Calculated properties

We ran GW (G0W0@PBEsol) on zinc-blende AlAs [F-43m] (at 2 GPa) and found that its calculated minimum direct energy gap is 3.132 eV. As measured, AlAs (zinc blende, F-43m) at ambient pressure has a smallest direct gap of 3.03 eV (300 K). We ran GGA-PBEsol on Ag2CuIn [P-6m2] and found that its frequency of the lowest Γ-point optical mode (negative values denote imaginary frequencies) is 50.73 cm-1. We ran r2SCAN meta-GGA on VN [P-62m] (on the lattice of TaN) and found that its electron-phonon resistivity at 300 K is 53 μΩ cm. In the lab, unstrained VN (Fm-3m) shows a resistivity of 85.9 μΩ cm. When Al$_{4}$PAsSb$_{2}$ [I-42m, #121] is calculated with PET-OMat-S+D3(BJ) (machine-learned potential), the atomic volume is 25 A^3/atom.